Computed values

Q: What does r2SCAN+rVV10 give for CuPtS$_2$ in P2/m?
A: The calculated electronic band gap is 0.39 eV.

Q: What does HSE06 give for NaCu$_3$Te$_2$ in R3m?
A: The calculated direct band gap is 1.06 eV and the calculated band gap with SOC is 0.84 eV.

Q: What does r2SCAN+U give for Li$_2$CoO$_2$ in I4$_1$/acd (element: Li)?
A: The average binding energy per Li atom is 3.45 eV, the V$_{avg}$ for 100% Li extraction is 3.45 V, the ΔV/V$_0$ on Li insertion (V$_0$ = volume of the Li-free host) is -6.7 % and the energy above competing phases after complete Li removal is 478 meV/atom.

Task: estimate the r2SCAN+U result for FeRuO4 in I41md.
Answer: crystallographic density D$_x$ 5.81 g/cm^3 and formation energy with respect to competing phases -15 meV/atom